At the PBEsol+DMFT at 600 K with a fixed double counting level, 1T-cobalt diselenide (double counting: fixed, kelvin: 600) shows a magnetic ions' share of the states at the poorer edge of the gap by DMFT, taken as 0 if there is no gap or a wide band sets it of 0.00 %.
At the PBEsol+DMFT at 600 K with a fixed double counting level, Pd₉Co₃Ti₃Sc in P3̄m1 (double counting: fixed, bands: pbesol, kelvin: 600) shows a magnetic ions' share of the states at the poorer edge of the gap by DMFT, taken as 0 if there is no gap or a wide band sets it of 0.00 %.
At the PBEsol+DMFT at 600 K with a fixed double counting level, Rb2Na2InTi4SbTe8 in Cm (double counting: fixed, kelvin: 600) shows a magnetic ions' share of the states at the poorer edge of the gap by DMFT, taken as 0 if there is no gap or a wide band sets it of 0.00 %.
At the r2SCAN+DMFT at 600 K with a fixed double counting level, TaFe3Ru4 in P-6m2 (double counting: fixed, bands: r2scan, kelvin: 600) shows a magnetic ions' share of the states at the poorer edge of the gap by DMFT, taken as 0 if there is no gap or a wide band sets it of 0.00 %.
At the PBEsol+DMFT at 600 K with a fixed double counting level, Au₄V in I4/m (double counting: fixed, bands: pbesol, kelvin: 600) shows a magnetic ions' share of the states at the poorer edge of the gap by DMFT, taken as 0 if there is no gap or a wide band sets it of 0.00 %.
At the PBEsol+DMFT at 600 K with a fixed double counting level, MoB in I41/amd shows a magnetic ions' share of the states at the poorer edge of the gap by DMFT, taken as 0 if there is no gap or a wide band sets it of 0.00 %.
At the r2SCAN+DMFT at 600 K with a fixed double counting level, NbMn2Ga5 in P4/mmm (double counting: fixed, bands: r2scan, kelvin: 600) shows a magnetic ions' share of the states at the poorer edge of the gap by DMFT, taken as 0 if there is no gap or a wide band sets it of 0.00 %.
According to r2SCAN+DMFT at 600 K with a fixed double counting, Al₁₇BeFe₉ in I4mm (double counting: fixed, bands: r2scan, kelvin: 600) has a magnetic ions' share of the states at the poorer edge of the gap by DMFT, taken as 0 if there is no gap or a wide band sets it of 0.00 %.
According to r2SCAN+DMFT at 600 K with a fixed double counting, Zr4MoC5 in R-3m has a magnetic ions' share of the states at the poorer edge of the gap by DMFT, taken as 0 if there is no gap or a wide band sets it of 0.00 %.
At the r2SCAN+DMFT at 600 K with a fixed double counting level, PtRh₂V in P4/mmm (double counting: fixed, bands: r2scan, kelvin: 600) shows a magnetic ions' share of the states at the poorer edge of the gap by DMFT, taken as 0 if there is no gap or a wide band sets it of 0.00 %.
According to PBEsol+DMFT at 600 K with U = 9.3 eV, J = 0.93 eV and a fixed double counting, Pd₃Ca₅N₅ in P4/mmm (u: 9.3, j: 0.93, double counting: fixed, bands: pbesol, kelvin: 600) has a magnetic ions' share of the states at the poorer edge of the gap by DMFT, taken as 0 if there is no gap or a wide band sets it of 0.00 %.
At the r2SCAN+DMFT at 600 K level, MnSrN₂ in I4̄2d (double counting: following, bands: r2scan, kelvin: 600) shows a magnetic ions' share of the states at the poorer edge of the gap by DMFT, taken as 0 if there is no gap or a wide band sets it of 0.00 %.